Relaxed structures from a DFT study of randomly placed Hf atoms on W sites in W (Im-3m); 12.0 per 100 lattice sites

They can include metastable forms, forms that only their symmetry keeps from distorting, and reference structures, such as a clean host or a free molecule. Many lattices were held, and may come from another functional. Learned potentials proposed many of the starting structures, and made any amorphous part.

A periodic cell (24 Hf and 176 W atoms), relaxed in PBEsol with the lattice free:
200
Lattice="-3.1853 -6.3476 -12.6789 3.1782 -12.6964 6.3418 -14.2892 -1.5896 4.7448" pbc="T T T"
W -4.787 -7.931 -11.095
W -6.363 -9.503 -9.499
W -3.225 -9.535 -9.525
W -3.248 -6.351 -9.496
W -6.378 -6.344 -9.499
Hf -1.633 -14.299 -7.936
W -7.893 -11.093 -7.922
W -4.778 -11.098 -7.915
W -1.619 -11.08 -7.948
W -14.237 -7.978 -7.927
W -11.121 -7.888 -7.943
W -7.918 -7.9 -7.943
W -4.781 -7.93 -7.938
Hf -1.626 -7.943 -7.943
W -4.795 -4.772 -7.922
Hf -12.717 -12.679 -6.357
W -15.885 -9.526 -6.352
W -12.697 -9.51 -6.353
W -6.372 -15.886 -6.317
W -3.206 -15.923 -6.277
W -9.529 -12.691 -6.337
W -6.373 -12.665 -6.309
W -3.198 -12.65 -6.284
Hf -9.517 -9.505 -6.343
W -6.363 -9.511 -6.336
W -3.231 -9.532 -6.322
W -12.696 -6.346 -6.34
W -9.532 -6.34 -6.346
W -6.371 -6.344 -6.347
W -3.22 -6.325 -6.31
W -14.307 -11.099 -4.775
W -4.784 -11.111 -4.751
W -4.808 -7.959 -4.787
W -1.609 -7.969 -4.761
W -14.247 -7.923 -4.761
W -11.118 -7.907 -4.753
W -7.93 -4.786 -4.787
W -4.8 -4.753 -4.786
W -1.605 -4.712 -4.764
W -7.842 -17.486 -4.72
W -4.744 -17.464 -4.74
W -1.605 -17.475 -4.73
W -14.297 -14.273 -4.743
W -4.778 -14.284 -4.743
W -1.653 -14.336 -4.746
W -11.13 -14.244 -4.728
W -7.886 -14.232 -4.739
W -11.104 -11.089 -4.706
W -7.913 -11.115 -4.731
W -1.663 -11.078 -4.747
W -7.928 -7.918 -4.734
W -9.515 -19.051 -3.159
W -6.342 -19.045 -3.166
W -12.689 -15.894 -3.189
Hf -9.512 -15.866 -3.165
W -6.34 -15.871 -3.156
W -12.675 -12.679 -3.208
W -9.513 -12.688 -3.153
W -6.354 -12.694 -3.166
W -3.206 -12.7 -3.151
Hf -0.006 -12.711 -3.165
W -0.057 -9.57 -3.162
W -12.678 -9.533 -3.201
W -9.516 -9.52 -3.179
W -6.359 -9.528 -3.167
W -3.207 -9.531 -3.171
W -9.517 -6.353 -3.174
W -6.368 -6.354 -3.185
Hf -3.204 -6.357 -3.164
W -15.916 -6.332 -3.213
W -12.669 -6.316 -3.2
W -6.361 -3.181 -3.174
W -3.199 -3.198 -3.192
W -3.195 -15.879 -3.148
W -0.033 -15.859 -3.128
W -7.895 -17.468 -1.557
W -4.764 -17.452 -1.588
W -14.327 -17.434 -1.558
Hf -14.282 -14.267 -1.561
W -11.119 -14.255 -1.56
W -7.908 -14.259 -1.562
W -4.776 -14.288 -1.599
W -1.65 -14.343 -1.583
W -14.298 -11.145 -1.597
W -11.072 -11.126 -1.605
W -7.931 -11.107 -1.591
W -4.788 -11.128 -1.599
W -1.664 -11.086 -1.587
W -4.828 -7.989 -1.597
W -1.56 -7.972 -1.579
Hf -14.288 -7.887 -1.602
W -11.076 -7.916 -1.635
W -7.947 -7.945 -1.602
W -14.298 -4.753 -1.59
W -11.132 -4.783 -1.58
W -7.934 -4.805 -1.59
W -4.825 -4.722 -1.596
W -1.555 -4.708 -1.576
Hf -1.593 -1.582 -1.58
W -11.071 -17.438 -1.538
Hf -12.712 -19.058 -0.003
W -12.648 -15.919 0.009
W -9.502 -15.869 -0.003
W -6.338 -15.868 -0.005
W -3.182 -15.885 -0.006
W -0.014 -15.866 0.004
W -12.644 -12.657 -0.024
W -9.501 -12.702 -0.005
W -6.359 -12.696 -0.023
W -3.202 -12.708 0
Hf -0.007 -12.709 -0.014
W -0.032 -9.552 0.02
Hf -12.676 -9.525 0.008
W -9.502 -9.528 -0.033
W -6.355 -9.537 -0.012
W -3.199 -9.53 -0.017
W -6.362 -6.353 -0.02
Hf -3.19 -6.351 -0.009
W -12.67 -6.31 0.008
W -9.522 -6.347 -0.015
W -0.04 -6.329 0.012
W -9.522 -3.175 -0.009
W -6.357 -3.177 -0.002
W -3.21 -3.185 0.027
W 0.006 -3.199 0.022
W -0.035 -0.036 0.029
W -4.778 -14.29 1.522
W -4.788 -11.103 1.537
W -7.929 -7.987 1.512
W -11.083 -7.903 1.539
W -7.941 -4.716 1.515
W -7.953 -17.474 1.564
W -11.091 -17.434 1.617
W -11.1 -14.302 1.58
W -7.959 -14.268 1.559
W -1.594 -14.333 1.583
W 1.617 -14.299 1.612
W -11.047 -11.171 1.575
W -7.923 -11.124 1.554
W -1.603 -11.079 1.579
W 1.587 -11.12 1.631
W -4.771 -7.979 1.575
W -14.354 -7.884 1.567
W -1.576 -7.946 1.606
W -14.27 -4.77 1.557
W -11.136 -4.736 1.552
W -4.757 -4.706 1.581
W -1.565 -4.735 1.61
W -7.906 -1.605 1.613
W -4.759 -1.573 1.592
W -12.68 -12.687 3.138
W -9.487 -12.73 3.138
W -6.343 -12.701 3.148
W -0.027 -12.693 3.15
W -3.198 -9.554 3.139
W -0.023 -9.57 3.133
Hf -12.72 -9.5 3.131
W -9.498 -9.509 3.125
W -0.016 -6.299 3.127
W -12.655 -15.921 3.178
W -9.515 -15.869 3.16
Hf -6.35 -15.882 3.162
Hf -3.175 -12.711 3.168
W -6.345 -9.523 3.155
W -12.691 -6.338 3.165
Hf -9.519 -6.339 3.155
Hf -6.355 -6.341 3.157
W -3.204 -6.325 3.153
W -12.703 -3.178 3.156
W -9.524 -3.168 3.161
W -6.344 -3.161 3.161
W -11.121 -14.298 4.733
W -7.978 -14.302 4.743
W -7.982 -11.131 4.686
W -4.736 -11.098 4.716
W -7.921 -7.99 4.739
W -11.172 -4.714 4.731
W -7.929 -4.682 4.747
W -4.735 -14.323 4.774
W -1.557 -14.297 4.787
Hf -11.097 -11.138 4.755
W -1.563 -11.095 4.781
W 1.59 -11.122 4.779
W -11.149 -7.96 4.772
W -4.703 -7.927 4.757
Hf -1.586 -7.929 4.765
W -9.516 -15.879 6.326
Hf -6.339 -12.702 6.335
W -3.169 -12.712 6.345
W -12.72 -9.492 6.344
W -9.5 -9.504 6.343
Hf -6.338 -9.53 6.342
W -12.713 -6.337 6.324
W -9.5 -12.738 6.361
W -0.034 -12.692 6.373
W -11.118 -14.299 7.876
W -7.926 -14.343 7.925
W -11.141 -11.124 7.871
W -7.978 -11.122 7.932
Hf -9.528 -12.712 9.523

A periodic cell (24 Hf and 176 W atoms), relaxed in PBEsol with the lattice free:
200
Lattice="-0.0019 -6.3463 -12.6871 -12.6896 -6.3492 3.1714 -6.3489 12.7031 -6.3497" pbc="T T T"
Hf -7.923 4.776 -17.464
W -6.343 0.006 -15.857
W -12.694 3.168 -15.859
W -6.324 3.154 -15.853
W -12.72 0.018 -15.814
W -9.503 0.026 -15.837
W -9.538 3.162 -15.839
W -6.315 6.37 -15.849
W -17.469 -1.566 -14.306
W -14.268 -1.564 -14.294
W -11.112 -1.584 -14.272
W -4.738 -1.551 -14.267
W -7.951 -1.549 -14.26
W -17.468 1.576 -14.253
W -11.127 1.571 -14.287
W -7.916 1.565 -14.289
W -4.782 1.576 -14.266
W -11.131 4.778 -14.292
W -7.934 4.76 -14.328
W -14.266 1.567 -14.246
W -12.726 -6.308 -12.669
W -9.507 -6.31 -12.664
Hf -6.336 -6.331 -12.687
Hf -15.863 -3.171 -12.706
W -12.707 -3.157 -12.699
W -9.541 -3.154 -12.692
W -6.345 -3.154 -12.709
W -3.154 -3.163 -12.716
W -15.852 0.001 -12.697
W -12.692 0.001 -12.688
W -9.521 0.005 -12.697
W -6.349 0.014 -12.702
W -3.201 -0.024 -12.725
W -15.863 3.172 -12.696
W -12.699 3.161 -12.706
Hf -9.527 3.166 -12.695
W -6.361 3.179 -12.684
W -9.497 6.312 -12.662
Hf -6.343 6.352 -12.685
W -7.95 -1.523 -11.163
W -4.717 -7.959 -11.081
W -14.294 -7.94 -11.105
W -11.171 -7.894 -11.093
W -7.9 -7.927 -11.061
W -14.271 -4.783 -11.098
W -11.145 -4.761 -11.129
W -7.978 -4.774 -11.142
W -4.703 -4.761 -11.109
W -1.566 -4.759 -11.124
W -17.441 -1.579 -11.108
W -14.26 -1.558 -11.097
W -11.131 -1.564 -11.136
W -4.74 -1.544 -11.145
W -17.42 1.616 -11.122
W -14.282 1.591 -11.111
W -11.133 1.564 -11.088
W -7.915 1.586 -11.093
W -4.766 1.598 -11.115
W -14.295 4.742 -11.109
W -11.133 4.765 -11.089
W -7.928 4.766 -11.073
W -4.741 4.752 -11.075
W -7.935 7.967 -11.077
W -15.912 -3.174 -9.569
W -12.646 -3.171 -9.563
Hf -6.399 -3.161 -9.57
W -3.133 -3.202 -9.613
W -6.384 0.049 -9.563
W -3.183 0.039 -9.554
W -12.697 3.123 -9.576
W -12.692 6.377 -9.574
W -12.695 -9.523 -9.511
Hf -9.525 -9.529 -9.507
W -12.693 -6.374 -9.544
W -9.535 -6.352 -9.503
W -6.371 -6.386 -9.536
W -3.159 -6.362 -9.523
Hf -9.522 -3.17 -9.527
W -15.889 0.024 -9.539
W -12.685 0.019 -9.548
W -9.54 0.007 -9.53
W -18.999 3.157 -9.498
W -15.884 3.153 -9.545
W -9.489 3.155 -9.55
W -6.349 3.196 -9.514
W -3.227 3.203 -9.472
W -9.48 6.377 -9.53
W -6.333 6.356 -9.516
W -6.354 9.532 -9.514
W -1.584 -4.736 -7.951
W -7.954 1.639 -7.962
W -4.737 1.645 -7.967
W -7.899 4.76 -7.959
W -7.875 7.969 -7.952
W -14.272 -7.937 -7.946
W -11.122 -7.928 -7.91
W -7.922 -7.945 -7.89
Hf -14.284 -4.75 -7.935
W -11.13 -4.783 -7.914
W -7.947 -4.826 -7.899
Hf -4.737 -4.781 -7.915
Hf -14.287 -1.583 -7.933
W -11.144 -1.563 -7.927
Hf -4.704 -1.58 -7.937
Hf -1.576 -1.579 -7.931
W -7.969 -1.544 -7.913
W -17.434 1.61 -7.911
W -14.281 1.581 -7.934
W -11.107 1.586 -7.935
Hf -14.286 4.732 -7.937
Hf -11.127 4.735 -7.946
W -17.449 4.752 -7.93
W -4.757 4.785 -7.925
W -11.073 7.943 -7.935
W -12.658 -9.544 -6.37
W -12.631 -6.354 -6.35
W -9.568 -3.204 -6.373
W -9.556 0.033 -6.388
Hf -6.337 0.069 -6.356
W -9.474 3.14 -6.351
W -6.323 3.208 -6.351
W -9.525 9.519 -6.365
W -6.315 9.514 -6.376
W -9.512 -6.372 -6.348
W -6.371 -6.402 -6.341
W -12.676 -3.167 -6.296
W -6.367 -3.197 -6.315
W -3.116 -3.2 -6.264
W -15.879 0.029 -6.318
W -12.68 0.008 -6.333
W -3.154 0.072 -6.28
W -12.738 3.094 -6.317
W -15.913 3.157 -6.324
W -3.167 3.205 -6.334
W -15.902 6.348 -6.325
W -12.721 6.421 -6.307
Hf -9.464 6.392 -6.343
W -6.329 6.362 -6.345
W -11.106 -7.945 -4.757
W -11.132 -4.797 -4.78
W -7.938 -4.832 -4.803
W -4.724 -4.79 -4.777
W -14.297 -1.576 -4.757
W -11.151 -1.563 -4.784
Hf -7.97 -1.556 -4.778
W -4.699 -1.58 -4.75
W -17.434 1.59 -4.761
W -14.292 1.583 -4.758
W -11.141 1.595 -4.762
W -7.995 1.609 -4.76
W -4.703 1.622 -4.76
W -17.452 4.743 -4.764
W -14.3 4.742 -4.754
W -7.92 4.781 -4.752
W -4.727 4.797 -4.783
W -4.769 7.921 -4.79
W -14.272 -4.746 -4.749
W -1.561 -1.584 -4.748
W -1.592 1.589 -4.746
Hf -11.132 4.742 -4.736
W -14.245 7.883 -4.734
W -11.119 7.959 -4.729
W -7.9 7.98 -4.74
W -9.551 -6.366 -3.197
W -12.736 -3.19 -3.185
Hf -9.535 -3.23 -3.157
W -3.157 -3.161 -3.151
W -15.88 0.002 -3.17
W -12.753 0.031 -3.192
W -3.134 0.006 -3.162
W -9.554 0.057 -3.177
W -15.866 3.169 -3.177
Hf -6.337 3.199 -3.177
W -3.177 3.178 -3.177
W -15.866 6.338 -3.171
W -3.176 6.351 -3.181
W -12.679 -6.339 -3.141
Hf -6.321 -3.186 -3.143
W -6.303 0.041 -3.144
W -12.721 3.161 -3.142
W -9.5 3.175 -3.143
W -7.917 -4.861 -1.551
W -11.177 -4.824 -1.579
W -14.293 -1.589 -1.587
W -4.695 -1.578 -1.577
W -1.561 -1.579 -1.593
Hf -11.171 -1.542 -1.584
W -7.941 -1.518 -1.585
W -14.268 1.574 -1.614
W -11.123 1.604 -1.594
W -7.982 1.63 -1.595
W -4.698 1.611 -1.593
W -1.581 1.595 -1.596
W -12.693 -6.365 0.006
W -12.737 -3.195 0.027
Hf -9.51 -3.196 0.03
W -6.335 -3.147 0.011
W -3.182 0.028 -0.033
W -11.154 -4.826 1.6
W -12.668 -6.333 3.148

A periodic cell (24 Hf and 176 W atoms), relaxed in PBEsol with the lattice free:
200
Lattice="-0.0007 12.6816 6.3383 -0.0024 6.3434 -12.6815 -15.8856 0.002 -0.002" pbc="T T T"
W -3.141 6.373 -12.641
W -11.118 7.947 -11.084
Hf -7.995 7.87 -11.103
W -4.712 7.881 -11.092
W -1.587 7.936 -11.096
Hf -14.327 7.955 -11.084
W -12.724 6.323 -9.504
W -9.534 6.297 -9.498
W -6.326 6.305 -9.472
W -3.175 6.336 -9.499
W -0.039 6.337 -9.491
Hf -6.35 9.506 -9.511
W -3.151 9.478 -9.536
W -0.026 9.535 -9.493
W -12.727 9.552 -9.517
W -9.545 9.552 -9.511
W -14.33 11.058 -7.959
W -7.934 4.743 -7.913
W -14.284 4.785 -7.929
W -11.118 4.762 -7.917
W -4.774 4.758 -7.926
W -1.612 4.777 -7.942
W -14.296 7.922 -7.921
Hf -11.128 7.911 -7.914
W -7.972 7.886 -7.893
W -4.741 7.901 -7.898
W -1.584 7.925 -7.93
W -11.133 11.029 -7.948
W -7.939 11.103 -7.861
Hf -4.734 11.112 -7.896
W -1.585 11.077 -7.93
Hf -1.59 14.225 -7.919
W -14.303 14.26 -7.939
W -11.114 14.313 -7.937
Hf -7.926 14.29 -7.909
W -4.793 14.251 -7.938
W -6.374 3.201 -6.363
W -3.155 3.187 -6.366
W -15.866 6.325 -6.36
W -3.208 6.322 -6.37
W -15.858 9.512 -6.362
Hf -12.708 12.637 -6.388
W -12.705 15.904 -6.402
Hf -15.878 3.174 -6.335
W -12.728 3.19 -6.301
W -9.518 3.19 -6.309
W -12.722 6.33 -6.303
W -9.511 6.321 -6.304
W -6.364 6.337 -6.339
W -12.722 9.513 -6.31
W -9.516 9.507 -6.296
W -6.38 9.478 -6.314
W -3.171 9.507 -6.34
W -15.879 12.626 -6.341
W -9.535 12.638 -6.343
W -6.357 12.672 -6.27
W -3.177 12.678 -6.268
W -6.348 15.849 -6.275
W -15.884 15.9 -6.337
W -9.526 15.901 -6.339
Hf -3.172 15.853 -6.281
W -4.805 4.74 -4.791
W -7.961 4.772 -4.771
W -1.573 4.758 -4.76
Hf -1.565 7.945 -4.777
W -4.801 7.952 -4.777
W -4.774 11.105 -4.751
W -11.099 17.42 -4.751
W -14.252 4.78 -4.735
W -11.113 4.757 -4.749
W -14.289 7.927 -4.748
W -11.12 7.918 -4.75
W -7.956 7.928 -4.748
W -14.321 11.063 -4.735
W -11.088 11.058 -4.73
W -7.937 11.085 -4.724
W -1.594 11.087 -4.746
W -4.786 14.246 -4.702
W -1.569 14.235 -4.717
Hf -14.31 14.286 -4.735
Hf -11.105 14.279 -4.72
W -7.933 14.262 -4.746
W -14.32 17.433 -4.732
W -7.944 17.427 -4.734
W -4.795 17.444 -4.711
W -1.578 17.471 -4.718
W -15.867 3.166 -3.172
W -12.706 3.183 -3.176
W -9.562 3.182 -3.182
W -6.395 3.194 -3.16
W -3.146 3.196 -3.155
W -12.705 6.339 -3.165
W -9.547 6.339 -3.168
W -6.399 6.327 -3.209
Hf -3.179 6.308 -3.179
W -15.84 9.53 -3.157
W -12.698 9.476 -3.159
W -9.547 9.492 -3.162
W -6.402 9.541 -3.189
W -3.171 9.567 -3.167
W -9.471 12.628 -3.154
W -6.338 12.691 -3.155
W -3.184 12.699 -3.151
W -9.473 15.89 -3.155
W -3.187 15.858 -3.157
W -15.848 6.327 -3.147
W -12.736 12.591 -3.134
W -0.038 12.661 -3.136
W -6.347 15.843 -3.146
W -12.73 15.919 -3.135
W -0.032 15.877 -3.13
W -14.32 1.631 -1.616
W -11.123 1.619 -1.63
W -8.007 1.589 -1.597
W -4.715 1.592 -1.597
W -1.573 1.602 -1.58
W -1.547 4.723 -1.559
W -14.286 4.777 -1.592
W -11.135 4.767 -1.605
W -7.989 4.785 -1.639
W -4.769 4.758 -1.59
W -14.27 7.928 -1.595
W -11.123 7.928 -1.6
W -7.967 7.933 -1.596
Hf -4.816 7.931 -1.597
W -1.522 7.927 -1.591
W -14.294 11.077 -1.588
W -11.122 11.084 -1.578
W -7.957 11.097 -1.593
W -4.789 11.131 -1.622
W -1.557 11.13 -1.606
W -14.28 14.247 -1.593
Hf -11.114 14.271 -1.58
W -7.939 14.263 -1.592
W -4.773 14.281 -1.583
W -1.614 14.252 -1.593
W -9.561 3.196 -0.052
W -6.36 0.009 -0.004
W -12.697 3.208 -0.038
Hf -6.341 3.189 -0.018
W -3.165 3.169 -0.004
W -0.021 3.203 -0.023
W -15.863 6.342 -0.01
W -6.39 6.331 -0.008
W -3.143 6.319 0.015
W -12.715 6.355 -0.017
W -9.557 6.352 -0.021
W -15.868 9.516 -0.015
W -12.7 9.503 -0.016
W -9.545 9.514 -0.018
W -6.395 9.53 0.004
Hf -3.16 9.527 0.006
W -15.874 12.695 -0.003
W -12.724 12.657 0.029
W -9.529 12.659 0.018
W -6.387 12.675 -0.041
W -3.148 12.666 -0.029
W -11.17 4.754 1.534
W -7.991 4.782 1.535
W -14.268 7.906 1.538
W -11.146 7.955 1.537
W -7.936 7.966 1.548
W -14.254 11.12 1.54
W -7.992 11.091 1.54
W -7.981 14.304 1.544
W -1.568 4.741 1.579
W -14.302 4.762 1.566
W -4.701 4.797 1.59
W -4.795 7.911 1.583
W -1.579 7.875 1.583
W -11.124 11.101 1.571
W -4.773 11.1 1.574
W -1.56 11.147 1.564
W -14.273 14.258 1.6
W -11.126 14.271 1.573
Hf -4.754 14.294 1.552
W -1.599 14.259 1.606
W -15.852 6.319 3.127
Hf -9.558 6.337 3.133
W -6.355 6.345 3.128
W -3.163 6.326 3.126
W -12.71 6.353 3.139
Hf -15.853 9.533 3.138
W -12.711 9.525 3.135
W -9.576 9.538 3.13
W -6.371 9.52 3.123
W -3.167 9.514 3.117
Hf -6.414 12.696 3.147
W -15.873 12.695 3.154
W -12.711 12.699 3.156
W -9.558 12.697 3.154
W -3.13 12.71 3.171
W -14.286 11.118 4.73
W -11.102 11.1 4.712
W -7.978 11.072 4.773
Hf -4.772 11.096 4.763
W -1.574 11.159 4.76
Hf -12.701 12.684 6.307
W -9.577 12.669 6.309
W -0.013 12.692 6.311
